DFT results

a-Ti₀.₃₃Si₀.₆₇/Si interface model 3 with B_Si in plane 3 (site 1, 4 Si in the first shell)
functional: r²SCAN (VASP, relaxed)
dopant segregation energy referenced to the bulk: -0.236 eV
electron SBH shift: 0.698 eV
V_doped − V_undoped: -10.1 Å^3

S_Si on the film side of the a-Ti₀.₅₀(Si,Ge)0.50/Si₀.₅Ge₀.₅ contact (wide sample 3, site 7, neighbors: 7 Ti + 2 Ge + 1 Si)
functional: PET-MAD (a learned potential, unrelaxed)
dopant segregation energy referenced to the bulk: -2.24 eV

S for Si in the film (site 1, with 2 Ti and 4 Si as neighbours) at a contact of amorphous Ti0.50Si0.50 on Si, wide sample 2
functional: HSE06+SOC
dopant segregation energy referenced to the bulk: -2.27 eV
electron SBH shift: 0.0274 eV

Si/amorphous Ti₀.₅₀Si₀.₅₀ interface (sample 9) with Sb in place of Si at site 2 of layer 2 (neighboring atoms: 2 Ti and 4 Si)
functional: r²SCAN (VASP, relaxed, spin orbit: False)
dopant segregation energy referenced to the bulk: -0.3 eV
electron SBH shift: -0.0211 eV
V_doped − V_undoped: 11.6 Å^3

a-Ti₀.₅₀Si₀.₅₀/Si interface model 11 with Ga_Si in plane 3 (site 1, 4 Si in the first shell)
functional: r²SCAN (VASP, relaxed, k points: 4)
dopant segregation energy referenced to the bulk: -0.649 eV
electron SBH shift: 0.192 eV
V_doped − V_undoped: 0.226 Å^3

Se_Si on the film side of the a-Ti₀.₅₀(Si,Ge)0.50/Si₀.₅Ge₀.₅ contact (wide sample 1, site 2, neighbors: 2 Ti + 1 Ge + 2 Si)
functional: r²SCAN (VASP, relaxed)
dopant segregation energy referenced to the bulk: -2.27 eV
electron SBH shift: -0.0976 eV
V_doped − V_undoped: 0.833 Å^3

wide sample 7 of the contact of amorphous Ti₀.₅₀(Si,Ge)0.50 on Si₀.₅Ge₀.₅ with Ge replaced by Ga at plane 3, site 5 (2 Ge and 2 Si neighbours)
functional: PET-MAD (a learned potential, unrelaxed)
dopant segregation energy referenced to the bulk: 0.0513 eV

substitutional antimony impurity at the a-Ti₀.₃₃(Si,Ge)0.67-on-Si₀.₅Ge₀.₅ contact (sample 4, atomic plane 4, Si site 1, first shell of 1 Ge and 3 Si)
functional: r²SCAN (VASP, relaxed, force limit: 0.015, k points: 4, spin orbit: False)
dopant segregation energy referenced to the bulk: -0.281 eV
electron SBH shift: -0.590 eV
V_doped − V_undoped: 8.44 Å^3

a-Ti₀.₅₀Si₀.₅₀/Si interface model 17 with In_Si in plane 3 (site 4, 4 Si in the first shell)
functional: PET-MAD (a learned potential, unrelaxed)
dopant segregation energy referenced to the bulk: -1.10 eV

phosphorus impurity occupying germanium site 4 in plane 4, surrounded by 1 Ge and 3 Si, at an amorphous Ti₀.₃₃(Si,Ge)0.67 contact on Si₀.₅Ge₀.₅ (sample 2)
functional: HSE06+SOC
dopant segregation energy referenced to the bulk: -0.663 eV
electron SBH shift: -0.964 eV

a-Ti₀.₅₀(Si,Ge)0.50/Si₀.₅Ge₀.₅ contact sample 21 with interstitial As in the film (site 1, neighbors: 2 Ti, 3 Ge, 1 Si)
functional: r²SCAN (VASP, relaxed)
dopant segregation energy referenced to the bulk: -1.03 eV
electron SBH shift: 0.150 eV
V_doped − V_undoped: 8.02 Å^3

silicon contacted by amorphous Ti₀.₅₀Si₀.₅₀ (wide sample 1) with Se in place of Si at site 8 of plane 5 (4 neighboring Si atoms)
functional: PET-MAD (a learned potential, unrelaxed)
dopant segregation energy referenced to the bulk: 0.0636 eV

B dopant occupying Si site 10 in the film of an a-Ti₀.₃₃(Si,Ge)0.67-on-Si₀.₅Ge₀.₅ contact (coordination 5 Ti + 2 Ge + 2 Si, sample 3)
functional: PET-MAD (a learned potential, unrelaxed)
dopant segregation energy referenced to the bulk: -0.379 eV

As impurity occupying Si site 4 in layer 1 of an amorphous Ti₀.₅₀Si₀.₅₀ contact to Si (3 Ti and 3 Si neighbors, wide sample 1)
functional: r²SCAN (VASP, relaxed, force limit: 0.01)
dopant segregation energy referenced to the bulk: -0.529 eV
electron SBH shift: -0.037 eV
V_doped − V_undoped: 4.15 Å^3

a-Ti₀.₅₀Si₀.₅₀/Si contact sample 23 with interstitial P in the film (site 1, neighbors: 3 Ti, 3 Si)
functional: r²SCAN (VASP, relaxed)
dopant segregation energy referenced to the bulk: -1.23 eV
electron SBH shift: -0.014 eV
V_doped − V_undoped: 4.78 Å^3

Sn in a void of the film (site 2, with 1 Ti and 6 Si as neighbours) at a contact of amorphous Ti0.50Si0.50 on Si, sample 4
functional: HSE06+SOC
dopant segregation energy referenced to the bulk: 0.134 eV
electron SBH shift: 0.249 eV